Calculated properties

We ran HSE06-D3//r2SCAN+rVV10 on NbCl5 on the Si(100)-(2×1):H surface, one H on every dimer atom (adsorbed without dissociation, 0.85/nm²) (remark: not checked against measurements) and found that its adsorption energy (negative if bound) is -0.96 eV.
We ran RPBE-D3//r2SCAN+rVV10 on MoF6 adsorbed on diamond(100)-(2×1) with one H on each dimer atom (adsorbed without dissociation, 0.99/nm²) (remark: not checked against measurements; the gap nearly closes, so it's sensitive to the cell and method) and found that its adsorption energy (negative if bound) is -0.56 eV.
When benzaldehyde adsorbed on Mo(110), with half a layer of O in threefold hollows (2×1) (adsorbed without dissociation, 0.89/nm²) is calculated with r2SCAN+rVV10 (remark: not checked against measurements), the adsorption energy (negative if bound) is -1.75 eV.
We ran r2SCAN+rVV10 on RuO4 adsorbed on the chlorine-terminated Si0.5Ge0.5(100) surface with a (2×1) dimer reconstruction and a single Cl on each dimer atom (adsorbed without dissociation, 0.82/nm²) (remark: not checked against measurements; one random arrangement of the alloy; at best metastable, as a reacted form is lower in r2SCAN+rVV10; a bond of the surface opens) and found that its adsorption energy (negative if bound) is -2.03 eV.
When Zr(NMe2)4 adsorbed on hydroxylated monoclinic HfO2(-111), with 2.3 terminal OH and 2.3 bridging OH per nm² (adsorbed without dissociation, 0.76/nm²) is calculated with RPBE-D3//r2SCAN+rVV10 (remark: not checked against measurements; at best metastable, as a reacted form is lower in r2SCAN+rVV10), the adsorption energy (negative if bound) is -2.45 eV.
We ran RPBE-D3//r2SCAN+rVV10 on CF4 on β-Si3N4(0001) with 6.0 F and 6.0 NH per nm² (adsorbed without dissociation, 0.67/nm²) (remark: not checked against measurements) and found that its adsorption energy (negative if bound) is -0.16 eV.
When CH4 adsorbed on fluorinated monoclinic ZrO2(-111), with 18.0 F per nm² (coverage 0.75 per nm², intact) is calculated with rev-vdW-DF2//r2SCAN+rVV10 (remark: not checked against measurements; the surface is metastable, as it has a lower form), the adsorption energy (negative if bound) is -0.14 eV.
When HF on H-terminated 4H-SiC(0001), all top-layer Si dangling bonds capped by H (adsorbed without dissociation, 1.02/nm²) is calculated with CCSD(T)-corrected RPA+rSE//r2SCAN+rVV10 (remark: not checked against measurements), the adsorption energy (negative if bound) is -0.07 eV.
We ran r2SCAN+rVV10 on the B2H6 adsorption complex on an isolated two-dimensional MoS2 single layer (adsorbed without dissociation, 0.72/nm²) (remark: not checked against measurements) and found that its adsorption energy (negative if bound) is -0.21 eV.
When BH2OC(CF3)(CHC(CF3)(O)) adsorbed on Ru(0001) is calculated with r2SCAN+rVV10//rev-vdW-DF2 (remark: the same calculation in rev-vdW-DF2 missed its lab check), the adsorption energy E_ads (negative = bound) is -3.92 eV and the formation energy, gas references BH3, H2O, CH4, HF and H2 is 5.06 eV.
We ran rev-vdW-DF2//r2SCAN+rVV10 on Cl2 adsorbed on bare α-Al2O3(0001) (coverage 0.73 per nm², intact) (remark: not checked against measurements; at best metastable, as a reacted form is lower in r2SCAN+rVV10) and found that its adsorption energy (negative if bound) is -0.64 eV.
We ran rev-vdW-DF2 on CH3CH2CH3 adsorbed on an aluminum-terminated γ-TiAl(110) slab (remark: this method missed its lab check) and found that its adsorption energy E_ads (negative = bound) is -0.26 eV and its reaction energy of formation from gaseous CH4 and gaseous H2 is 1.07 eV.
We ran r2SCAN+rVV10 on Cr(CO)6 adsorbed on bare CoSi2(111), ending in a Si-Co-Si trilayer (coverage 0.91 per nm², intact) (remark: not checked against measurements) and found that its adsorption energy (negative if bound) is -0.39 eV.
When AlCl3 adsorbed on α-cristobalite SiO2(101) with 4.9 F per nm² (coverage 0.61 per nm², intact) is calculated with RPA+rSE@PBEsol//r2SCAN+rVV10 (remark: not checked against measurements; counts from the monomer, though the vapour can be largely dimers), the adsorption energy (negative if bound) is -0.64 eV.
We ran RPBE//rev-vdW-DF2 on the CH2NH/HfSi(210) adsorption system (Si-terminated surface, crystal axes chosen so that b < c < a) (remark: the same calculation in rev-vdW-DF2 missed its lab check) and found that its adsorption energy E_ads (negative = bound) is -1.04 eV and its ΔE_f (vs. CH4(g), NH3(g), H2(g)) is 1.41 eV.
When O2/TiN(100) with mixed N/Ti termination is calculated with rev-vdW-DF2 (remark: this method missed its lab check), the adsorption energy E_ads (negative = bound) is -3.03 eV and the reaction energy of formation from gaseous H2O and gaseous H2 is 1.82 eV.
We ran r2SCAN+rVV10 on SiCl2 on an initially clean (110) surface of NiAl (adsorbed without dissociation, 1.08/nm²) (remark: this method missed its lab check) and found that its adsorption energy (negative if bound) is -2.72 eV.
When MoBr3(ads) on the mixed Mo–Si termination of tetragonal MoSi2(110) is calculated with optB88-vdW//rev-vdW-DF2 (remark: the same calculation in rev-vdW-DF2 missed its lab check), the adsorption energy E_ads (negative = bound) is -5.08 eV and the formation energy w.r.t. Mo(s) + HBr(g) + H2(g) is -4.50 eV.
When Ir(Me-amd)(CO)2 adsorbed on Al/Ir-terminated IrAl(110) (Me-amd: N,N'-dimethylacetamidinate) is calculated with rev-vdW-DF2 (remark: this method missed its lab check), the adsorption energy E_ads (negative = bound) is -3.05 eV and the formation energy with Ir(s), CH4(g), NH3(g), H2O(g) and H2(g) as reference species is 6.04 eV.
We ran vdW-DF2 on H2O on the bare copper (111) surface (adsorbed without dissociation, 1.14/nm²) (remark: the same calculation in r2SCAN+rVV10 missed its lab check) and found that its adsorption energy (negative if bound) is -0.22 eV.
When HI/Al3Sc(111) with mixed Al/Sc termination is calculated with optB88-vdW//rev-vdW-DF2 (remark: the same calculation in rev-vdW-DF2 missed its lab check), the adsorption energy E_ads (negative = bound) is -0.56 eV.
We ran rev-vdW-DF2//r2SCAN+rVV10 on hydroxylated anatase TiO2(001) (4.7 terminal OH per nm²) with adsorbed TiI4 (adsorbed without dissociation, 0.78/nm²) (remark: not checked against measurements; the real surface's reconstruction is left out) and found that its adsorption energy (negative if bound) is -0.51 eV.
We ran r2SCAN+rVV10 on AlEt3 adsorbed on bare cubic TaN(100), distorted (coverage 0.65 per nm², intact) (remark: this method missed its lab check; the thin slab distorts; counts from the monomer, though the vapour can be largely dimers; the surface is metastable, as it has a lower form) and found that its adsorption energy (negative if bound) is -2.65 eV.
We ran HSE06-D3//r2SCAN+rVV10 on Si2H6 on clean amorphous InGaZnO4 (adsorbed without dissociation, 0.86/nm²) (remark: not checked against measurements; one small patch, and a learned potential made the glass; at best metastable, as a reacted form is lower in r2SCAN+rVV10) and found that its adsorption energy (negative if bound) is -1.01 eV.
When EtSH adsorbed on bare Rh(111) (coverage 1.01 per nm², intact) is calculated with vdW-DF2 (remark: the same calculation in r2SCAN+rVV10 missed its lab check; at best metastable, as a reacted form is lower in r2SCAN+rVV10), the adsorption energy (negative if bound) is -0.83 eV.
We ran rev-vdW-DF2 on Ir(MeCp)(chd) adsorbed on Ir(111) precovered with 7.4 O per nm² (1.61 nm² cell, chd: 1,3-cyclohexadiene) (remark: this method missed its lab check on clean surfaces; an adsorbed state may be short-lived) and found that its adsorption energy E_ads (negative = bound) is -1.09 eV and its ΔΔE_ads vs. clean surface (positive = weaker binding) is 0.08 eV.
When SiCl3N(CH3)2 adsorbed on the Si-terminated Mo3Si(110) surface is calculated with rev-vdW-DF2 (remark: this method missed its lab check; an adsorbed state has a lower form, perhaps behind a barrier), the adsorption energy E_ads (negative = bound) is -0.80 eV and the formation energy, gas references CH4, NH3, SiH4, HCl and H2 is -1.89 eV.
We ran HSE06-D3//r2SCAN+rVV10 on SiH3(NiPr2) on the Ge(100)-(2×1):Cl surface, one Cl on every dimer atom (adsorbed without dissociation, 0.78/nm²) (remark: not checked against measurements; at best metastable, as a reacted form is lower in r2SCAN+rVV10) and found that its adsorption energy (negative if bound) is -0.46 eV.
We ran r2SCAN+rVV10 on AlMe2(OiPr) adsorbed on fluorinated β-Ga2O3(010), with 2.9 terminal F and 8.7 bridging F per nm² (adsorbed without dissociation, 0.73/nm²) (remark: not checked against measurements; counts from the monomer, though the vapour can be largely dimers; the surface is metastable, as it has a lower form; at best metastable, as a reacted form is lower in r2SCAN+rVV10; a bond of the surface opens) and found that its adsorption energy (negative if bound) is -3.36 eV.
When clean C54-TiSi2(001) with adsorbed SiH3(NiPr2) (adsorbed without dissociation, 0.64/nm²) is calculated with r2SCAN+rVV10 (remark: not checked against measurements; the thin slab distorts; the surface is metastable, as it has a lower form; a bond of the surface opens), the adsorption energy (negative if bound) is -1.54 eV.
When SiF2I2(ads) on IrSi(011) (b < a < c setting) with outermost Si layer is calculated with optB88-vdW//rev-vdW-DF2 (remark: the same calculation in rev-vdW-DF2 missed its lab check), the adsorption energy E_ads (negative = bound) is -0.73 eV and the ΔE_f [HF(g)/SiH4(g)/HI(g)/H2(g) reference] is -4.62 eV.
When HCl adsorbed on Pt(111)-(2×2)-O with 0.25 ML O in fcc hollows (adsorbed without dissociation, 0.94/nm²) is calculated with r2SCAN+rVV10 (remark: not checked against measurements; at best metastable, as a reacted form is lower in r2SCAN+rVV10), the adsorption energy (negative if bound) is -0.46 eV.